First-principles data

Calculations on the (010) surface of Al2O3 (C2/c) (11.5 Å film) with LDA yield an EA of 3.62 eV. When Al2O3 (phase not stated) is measured, the electron affinity is 1 eV.